First-principles data

DFT (r2SCAN) run on beta-Si3N4, P_{Si}–P_{Si}, charge state -2 finished: Bader atomic charge at a single N site (distance to defect centre: 1.6 Å) = -2.12 e, Bader atomic charge at a single N site (distance to defect centre: 1.7 Å) = -2.20 e, Bader atomic charge at a single N site (distance to defect centre: 2.1 Å) = -2.20 e, Bader atomic charge at a single N site (distance to defect centre: 2.2 Å) = -2.17 e, Bader atomic charge at a single N site (distance to defect centre: 2.7 Å) = -2.24 e, Bader atomic charge at a single Si site (distance to defect centre: 2.7 Å) = 3.07 e